First-principles data

Fe3V2Si (space group No. 194)
functional: r²SCAN
ρλ product along the least favorable axis: 23.1 ×10⁻¹⁶ Ω m²

Ni12Sr2P7 (space group No. 174)
functional: r²SCAN
strontium 4d density of states at the Fermi energy per eV per strontium atom: 0.43
nickel 3d density of states at the Fermi energy per eV per nickel atom: 0.81
phosphorus 3p density of states at the Fermi energy per eV per phosphorus atom: 0.46

Au4PdSr2Ge3 (space group No. 115)
functional: r²SCAN
shortest Au–Ge bond length: 2.50 angstrom
shortest Pd–Au bond length: 2.69 angstrom
shortest Sr–Au bond length: 3.36 angstrom

RhGa2Al (space group Cmcm)
functional: r²SCAN
atomic volume: 15.1 Å^3/atom

BaB2Se4 (space group No. 87)
functional: r²SCAN
C16: -13.3 GPa

KNaLi2S2O8 (space group No. 19)
functional: r2SCAN with spin–orbit coupling
VB spin splitting: 0.00 meV
conduction-band spin splitting: 0.00 meV

Pb4K2Si8O21 (space group No. 2)
functional: r²SCAN
K 3p PDOS per atom integrated over occupied states: 6.0
occupied K 3p band center relative to the valence band maximum: -12.00 eV
Pb 6s PDOS per atom integrated over occupied states: 1.8
occupied Pb 6s band center relative to the valence band maximum: -5.08 eV
Pb 6p PDOS per atom integrated over occupied states: 1.0
occupied Pb 6p band center relative to the valence band maximum: -2.78 eV

AuZr (space group No. 129)
functional: r²SCAN
CIE L*: 79
CIE a*: -2
b*: -2
chroma in the CIE L*a*b* colour space: 3